Calculated properties

At the r²SCAN+rVV10 level, a free-standing (001) film of 6 cation layers cut from monoclinic (P21/c) HfO2 (2×1 cell, bare, doped with 1 Al for Hf and 1 F for O per 53 Å² cell, dopants in the second cation layer) (remark: not checked against measurements) shows a d_min(Al–F) of 2.39 Å and a mean per-bond change in bond vector at large distances from the dopants of 0.01 Å.